{"compound": "antifluorite lithium telluride", "space_group": "Fm-3m, no. 225", "system": "under biaxial strain of -0.5% in the (001) plane", "method": "r²SCAN", "remark": "without LO-TO splitting", "ω_max(Γ) [cm-1]": 305}
{"compound": "monoclinic TaSnPtS6", "space_group": "Cm, no. 8", "method": "rVV10", "remark": "without LO-TO splitting", "ω_max(Γ) [cm-1]": 332}
{"compound": "rhombohedral Hf3NbN3", "space_group": "R3m, no. 160", "method": "r²SCAN", "remark": "without LO-TO splitting", "ω_max(Γ) [cm-1]": 569}
{"compound": "tetragonal Cd2ZnSeTe2", "space_group": "I-4m2, no. 119", "system": "shear strain of +1.2% between the [001] and [100] directions", "method": "HSE", "remark": "without LO-TO splitting", "ω_max(Γ) [cm-1]": 186}
{"compound": "rhombohedral VFeF6", "space_group": "R-3, no. 148", "system": "under biaxial strain of +2% in the (0001) plane", "method": "GGA-PBEsol", "remark": "without LO-TO splitting", "ω_max(Γ) [cm-1]": 566}
{"compound": "Fr2BaSrF6", "space_group": "Fm-3m", "system": "-1% biaxial strain in the (111) plane", "method": "r²SCAN", "remark": "without LO-TO splitting", "ω_max(Γ) [cm-1]": 435}
{"compound": "trigonal In6As5Sb", "space_group": "P3m1, no. 156", "method": "r²SCAN", "remark": "without LO-TO splitting", "ω_max(Γ) [cm-1]": 227}
{"compound": "cubic Ti4BN3", "space_group": "Pm-3m, no. 221", "method": "HSE", "remark": "without LO-TO splitting", "ω_max(Γ) [cm-1]": 687}
{"compound": "Mn2FeZn", "space_group": "P4/mmm", "method": "PET-OMat-S (machine-learned potential)", "remark": "doubtful: it relaxed to a cell whose proportions differ from the given one's by over 8%; without LO-TO splitting", "ω_max(Γ) [cm-1]": 259}
{"compound": "orthorhombic In3Al2P2As3", "space_group": "Imm2, no. 44", "system": "shear strain of +1.5% between the [100] and [001] directions", "method": "HSE", "remark": "without LO-TO splitting", "ω_max(Γ) [cm-1]": 402}
{"compound": "tetragonal SrPb3O4", "space_group": "I4mm, no. 107", "method": "HSE", "remark": "without LO-TO splitting", "ω_max(Γ) [cm-1]": 502}
{"compound": "PtAu5", "space_group": "Cmmm", "method": "SevenNet-l3i5 (machine-learned potential)", "remark": "without LO-TO splitting", "ω_max(Γ) [cm-1]": 123}